Calculated properties

Sc(NO3)3·5H2O (space group P-1, No. 2); r2SCAN+rVV10; electrons per atom (filled shells, Sc 3d) 1.1; band centre from the valence band top (filled shells, Sc 3d) -3.55 eV; electrons per atom (filled shells, N 2p) 1.8; band centre from the valence band top (filled shells, N 2p) -7.74 eV; electrons per atom (filled shells, H 1s) 0.4; band centre from the valence band top (filled shells, H 1s) -7.06 eV
BaPdZn3 (space group Cmcm); r2SCAN meta-GGA; electrons per atom (filled shells, Ba 5p) 6.0; band centre from the Fermi level (filled shells, Ba 5p) -13.96 eV; electrons per atom (filled shells, Pd 4d) 9.6; band centre from the Fermi level (filled shells, Pd 4d) -3.16 eV; electrons per atom (filled shells, Zn 3d) 10; band centre from the Fermi level (filled shells, Zn 3d) -7.40 eV
ordered Ta2.5Nb0.5Mn2 (space group P4/mmm, No. 123); r2SCAN meta-GGA; electrons per atom (filled shells, Ta 5d) 4.0; band centre from the Fermi level (filled shells, Ta 5d) -2.69 eV; electrons per atom (filled shells, Nb 4d) 4.3; band centre from the Fermi level (filled shells, Nb 4d) -2.11 eV; electrons per atom (filled shells, Mn 3d) 6.0; band centre from the Fermi level (filled shells, Mn 3d) -1.93 eV
Ag2La3Sn4 (space group C2/m, No. 12); r2SCAN meta-GGA; electrons per atom (filled shells, La 5d) 2.2; band centre from the Fermi level (filled shells, La 5d) -2.11 eV; electrons per atom (filled shells, La 4f) 0.1; band centre from the Fermi level (filled shells, La 4f) -1.59 eV; electrons per atom (filled shells, Ag 4d) 9.8; band centre from the Fermi level (filled shells, Ag 4d) -5.23 eV
CsI4LiMn (space group P21/m, No. 11); r2SCAN+U+rVV10; electrons per atom (filled shells, Cs 5p) 6.0; band centre from the valence band top (filled shells, Cs 5p) -7.76 eV; electrons per atom (filled shells, Mn 3d) 5.3; band centre from the valence band top (filled shells, Mn 3d) -3.78 eV; electrons per atom (filled shells, I 5p) 5.6; band centre from the valence band top (filled shells, I 5p) -1.57 eV
GaNiPdZn (space group P4mm, No. 99); r2SCAN meta-GGA; electrons per atom (filled shells, Ni 3d) 9.0; band centre from the Fermi level (filled shells, Ni 3d) -1.99 eV; electrons per atom (filled shells, Pd 4d) 9.4; band centre from the Fermi level (filled shells, Pd 4d) -3.61 eV; electrons per atom (filled shells, Zn 3d) 10; band centre from the Fermi level (filled shells, Zn 3d) -7.54 eV
Sn4V (space group Im-3m, No. 229); r2SCAN meta-GGA; electrons per atom (filled shells, V 3d) 4.1; band centre from the Fermi level (filled shells, V 3d) -2.09 eV; electrons per atom (filled shells, Sn 5s) 1.5; band centre from the Fermi level (filled shells, Sn 5s) -7.73 eV; electrons per atom (filled shells, Sn 5p) 2.6; band centre from the Fermi level (filled shells, Sn 5p) -3.41 eV
BaBrN3 (space group P21/m, No. 11); r2SCAN meta-GGA; electrons per atom (filled shells, Ba 5p) 6.0; band centre from the valence band top (filled shells, Ba 5p) -11.12 eV; electrons per atom (filled shells, N 2p) 3.3; band centre from the valence band top (filled shells, N 2p) -4.02 eV; electrons per atom (filled shells, Br 4p) 5.8; band centre from the valence band top (filled shells, Br 4p) -1.04 eV